Calculated properties

* hexagonal Zr5GeSb3 (space group P63/mcm, hexagonal): r2SCAN H2 mass uptake (step 1) 0.53 %